Simulation summary

Compound, Space group, experiment, Theory, Result
Mg3Pd2Ga4, C2/m, -, r²SCAN, Re(ε) at 633 nm -9.5; ε2 at 633 nm 25
phoenicochroite (basic lead chromate), -, density 7.01 g/cm³ (phoenicochroite), r²SCAN, rigidity modulus 13.8 GPa; Young's modulus (Y) 37.2 GPa; Poisson's ratio 0.35; density 6.98 g/cc; bulk modulus 39.8 GPa; universal elastic anisotropy (AU) 6.5